We ran rev-vdW-DF2//r²SCAN+rVV10 on the etch step (*O)3SiF + HF(g) + iPrOH(g) → (*O)2SiF2 + *OH + CH3(CH(CH3)(OH))(g) (HF breaking the Si-O back bond, with iPrOH as the proton's relay) on amorphous SiO₂ surface with a coverage of 4.1 OH/nm² (at the Si atom initially bonded to one F (1.58 Å) and three O (1.60, 1.61, 1.63 Å), 1.61 Å bond cleaved, 1.45 nm² surface cell) (remark: not checked against measurements; one patch of a glass that a learned potential made; one site of one small amorphous model; the reference surface relaxed to a lower form; the surface is metastable, as it has a lower form) and found that its co-adsorption energy of both molecules before reaction (negative if bound) is -1.29 eV, its reaction energy (from the separated reactants to the separated products) is -1.31 eV, its reaction energy (from the separated reactants to the adsorbed products, before desorption) is -1.97 eV and its desorption energy of the gaseous product is 0.66 eV.